Calculated properties

Task: estimate the rev-vdW-DF2 result for the reaction Ru(PhEt)(chd)* → Ru(PhEt)* + chd* on Ru(0001) precovered with 0.6 PhEt per nm² (1.59 nm² cell, PhEt: ethylbenzene, chd: 1,3-cyclohexadiene) (remark: the barrier may be too high, as the path starts above the reactants' lowest state; further bonds break past the saddle).
Answer: length of the breaking Ru-C bond in the transition state 4.63 angstrom, ν‡ (magnitude of the imaginary frequency, fixed slab) 227 1/cm, net Bader charge of the adsorbate at the transition state -0.48 e and zero-point vibrational energy correction to the forward reaction barrier -0.20 eV